At the r2SCAN+U+rVV10 level, triclinic Ca7MnTaW7O32 (No. 1) shows a shear modulus μ of 30 GPa and an elastic modulus (E) of 79 GPa.
At the DFT (r2SCAN) level, orthorhombic Zr5Ge4 (No. 62) shows a formation enthalpy of -0.92 eV atom⁻¹.
At the DFT (r2SCAN) level, Sr5GdMg6O11N (P-1) (remark: the magnetic order is undecided) shows a net spin moment of 0.29 μ_B/atom.
At the r2SCAN+rVV10, without spin-orbit coupling, over all directions level, rhombohedral NaAcS2 (No. 166) shows a me* of 0.58 m₀.